{"compound": "La3Ir2Ga2", "space_group": "Pbcm", "method": "r2SCAN meta-GGA", "Ga 4s electron count per atom (filled states)": 1.2, "barycentre of the filled part of the Ga 4s band referenced to the Fermi energy [eV]": -6.47, "Ga 4p electron count per atom (filled states)": 2.1, "barycentre of the filled part of the Ga 4p band referenced to the Fermi energy [eV]": -2.17}
{"compound": "PdCuAl2", "space_group": "Fm-3m", "method": "r2SCAN meta-GGA", "Pd 4d electron count per atom (filled states)": 9.4, "barycentre of the filled part of the Pd 4d band referenced to the Fermi energy [eV]": -4.54, "Cu 3d electron count per atom (filled states)": 9.7, "barycentre of the filled part of the Cu 3d band referenced to the Fermi energy [eV]": -4.10, "Al 3p electron count per atom (filled states)": 2.4, "barycentre of the filled part of the Al 3p band referenced to the Fermi energy [eV]": -4.49}